| Crystal | Space group | Case | Theory | Remark | Lowest optical phonon frequency at Γ (imaginary shown as negative) [cm⁻¹] |
|---|---|---|---|---|---|
| lutecium (Lu) | P63/mmc | -0.75% uniaxial deformation along [11-20] | r2SCAN meta-GGA | - | 68.44 |
| Mg5Pd4Pt | P4/mmm | - | MACE-MPA-0 (machine-learned potential) | doubtful: it relaxed to a cell whose proportions differ from the given one's by over 8% | 52.35 |
| Na2SiSe3 | P21/c | - | MACE-MPA-0 (machine-learned potential) | - | 36.15 |
| Hf3NiCo2 | P-3m1 | - | PET-OMat-S (machine-learned potential) | - | 30.22 |
| body-centered tetragonal niobium(IV) oxide | I41/a | - | HSE06 hybrid DFT | - | 75.68 |
| Sr2ZrNi3Sb4 | P-4m2 | - | DFT (PBEsol) | - | 39.06 |
| ordered Cd0.875Hg0.125Se0.125Te0.875 | R3m | - | SevenNet-0 (machine-learned potential) | - | 12.45 |
| CaSc2Ni | P4/mmm | - | MACE-MPA-0 (machine-learned potential) | - | 88.07 |
| K2AuGaF6 | C2/m | - | DFT (PBEsol) | - | -30.99 |
| CH7Ga3O | P-1 | - | r2SCAN+D3(BJ) | - | 33.33 |
| Hf3MoC4 | I4/mmm | - | PET-OMAD-S (machine-learned potential) | - | 152.1 |
| La5As3 | P63/mcm | - | SevenNet-0 (machine-learned potential) | doubtful: it relaxed to a cell whose proportions differ from the given one's by over 8% | -27.88 |
| SnHgS2 | P3m1 | - | DFT (PBEsol) | - | 19.15 |
| WCu3Ni4 | I4/mmm | - | MACE-MPA-0 (machine-learned potential) | - | 111.3 |
| Zn6Te5Se | C2/m | - | SevenNet-0 (machine-learned potential) | - | -58.20 |
| Cs3ClBr2 | P-3m1 | - | DFT-LDA | - | 47.49 |
| CuAl4Sb4Te | Cm | - | PET-OMAD-S (machine-learned potential) | - | 26.50 |
| ordered Hg0.6Zn0.4S | I-4m2 | - | MACE-MPA-0 (machine-learned potential) | - | 18.37 |
| CoIr2Zn | P4mm | - | DFT-LDA | doubtful | 130.2 |
| Ag3Cu3Sn2 | Pmmm | - | r2SCAN meta-GGA | - | 56.07 |
| Cu3Co | Immm | - | EAM (force field) | - | -75.20 |
| Ru9Rh | P-6m2 | - | SevenNet-0 (machine-learned potential) | - | 24.66 |
| Cr4Zn2CS | P-3m1 | - | DFT (PBEsol) | not the ground state | 83.15 |
| MoRu2Ni | P4/mmm | - | DFT (PBEsol) | - | 125.0 |